[rev-vdW-DF2] Al(C2H5)2Cl(ads) → Al(C2H5)2(ads) + Cl(ads) on Al-terminated NiAl(100) (remark: this method puts whole depositions too far uphill): reaction energy E_rxn, non-interacting separate adsorbates = -0.26 eV